First-principles data

PBE0-D3(BJ) on r²SCAN+rVV10 geometries run on Nb2O5 in the amorphous state, reaction Nb-O + H2O → Nb-OH + H-O of one molecule with one Nb-O bond, for one representative 1.91 Å Nb–O bond, attacked Nb coordinated by 5 O, leaving O by 2 Nb, Nb–O–Nb angle 151° (remark: a learned potential made the glass) finished: theoretical gap of the cell at Γ (before the molecule comes) = 5.09 eV, theoretical gap of the cell at Γ (with the molecule beside it, before it reacts) = 5.06 eV
r²SCAN + SOC + Boltzmann transport with a constant mean free path run on CaPtIn in Pnma, r2SCAN structure, axes b < a < c (remark: not checked against measurements) finished: transverse orbital magnetoresistance Δρ/ρ (averaged over three axes, with field times mean free path at 100 T nm) = 2.6 %, transverse orbital magnetoresistance Δρ/ρ (averaged over three axes, with field times mean free path at 1000 T nm) = 60 %, longitudinal orbital magnetoresistance Δρ/ρ (averaged over three axes, with field times mean free path at 100 T nm) = 0.93 %, longitudinal orbital magnetoresistance Δρ/ρ (averaged over three axes, with field times mean free path at 1000 T nm) = 18 %
B2GP-PLYP-D3(BJ)//ωB97X-D3(BJ) run on the gas-phase dissociative electron attachment e⁻ + RhI → Rh + I⁻ (remark: not checked against measurements; a ground state's spin is unsure; an atom's spin-orbit lowering may be too small) finished: thermochemical threshold energy at 0 K = -0.27 eV
r²SCAN+rVV10 run on Ru(0001), with a full layer of H in fcc hollows, C atom (in C9H24NO3Si, which has no bond to the surface; bonded to 2 H, N and C) of reacted (3-aminopropyl)triethoxysilane (turned into C9H24NO3Si (with H from the slab, with no bond to the surface)), coverage 0.63 per nm² (remark: other products may be lower) finished: bond length C-H = 1.09 Å, bond length C-N = 1.49 Å, bond length C-C = 1.52 Å, height above the adsorbate-free surface's top heavy atom = 4.3 Å